Calculated properties

formula, space group, case, method, remark, enthalpy of formation [eV atom⁻¹], experiment
Nb3Zn, Pm-3n, -, SevenNet-0 (machine-learned potential), -, 0.02, -
L12 Ni3Ge, Pm-3m, -, RPA@r²SCAN, -, -0.26, formation enthalpy -117 kJ/mol
Co4CuAg, P4/mmm, 1 + 1 superlattice, PBEsol, -, 0.21, -
Ba2SrMgSe2S2, Pm, 1 + 1 superlattice, r²SCAN, -, -2.08, -
Sn3Pb3SeSTe4, Pm, 1 + 1 superlattice, PBEsol, -, -0.37, -
Nb2V2PdIn, Cmmm, 1 + 1 superlattice, r²SCAN, -, -0.13, -
FeCo2Pt2Pd3, P4/nmm, 2 + 2 superlattice, MACE-MPA-0 (machine-learned potential), -, -0.04, -
Fe3AlGe2, P4/mmm, -, HSE06, doubtful: it includes the strain energy of another functional's geometry, 0.42, -
PrNi2In, Pmma, -, PBEsol, -, -0.39, -
MnCu4ZnInGa, P4mm, 2 + 2 superlattice, MACE-MPA-0 (machine-learned potential), doubtful: it relaxed to a cell whose proportions differ from the given one's by over 8%, -0.01, -
Fe2CoAl2Ga2, Fmmm, 1 + 1 superlattice, r²SCAN, -, -0.11, -
MnP-type nickel monogermanide, -, -, HSE06, doubtful: it includes the strain energy of another functional's geometry, -0.34, -
ZrSnSi2O8, I-4, 1 + 1 superlattice, r²SCAN, -, -2.85, -
theta-tantalum(III) nitride, -, -, RPA@r²SCAN, -, -1.26, TaN (phase not stated): formation enthalpy -58.2 kcal/mol (298 K)
PdPtNi2Ge2, P4mm, 1 + 1 superlattice, LAK, doubtful: it includes the strain energy of another functional's geometry, -0.34, -
Ga4P2AsSb, I-4, -, SevenNet-0 (machine-learned potential), -, -0.31, -
HfTiS4, P-3m1, 2 + 2 superlattice, r²SCAN+rVV10, doubtful: it includes the strain energy of another functional's geometry, -1.50, -
Y2Ag2SiGe, P-3m1, 2 + 2 superlattice, r²SCAN, -, -0.63, -
NiPt2Zn, P4/mmm, -, RPA@r²SCAN, -, -0.38, -
TiRhNi4, F-43m, -, SOGGA, -, -0.30, -
D019 Ni3Sn, -, -, LAK, doubtful: it includes the strain energy of another functional's geometry, 0.01, "formation enthalpy -93.8 kJ/mol (LT, 298 K)"
In3Ga3As2Sb4, C222, 2 + 2 superlattice, MACE-MPA-0 (machine-learned potential), -, 0.02, -
In2Te, C2/m, -, HSE06, doubtful: it includes the strain energy of another functional's geometry, -0.21, "In2Te (orthorhombic, Pnnm): formation enthalpy -79.9 kJ/mol (298 K)"
Ba4Sb2Sn2AsP, Pm, 1 + 1 superlattice, PBEsol, -, -0.83, -
CePt4, I4/mmm, -, optPBE-vdW, -, -0.62, -
ErHCl, -, sheet, rVV10, -, -1.59, -
TaNb3Co4, I4mm, -, r²SCAN, -, 0.10, -
PtAuAg2, R-3m, 1 + 1 superlattice, MS2, -, -0.04, -
ZrTaNbN, P4mm, 1 + 1 superlattice, r²SCAN, -, -0.96, -
Ti2Rh, C2/m, -, PBEsol, -, -0.51, -
YNi2Sb, P63/mmc, -, PET-OMat-S (machine-learned potential), -, -0.59, -
ZrIn3, I4/mmm, -, AM05, doubtful: it includes the strain energy of another functional's geometry, -0.29, -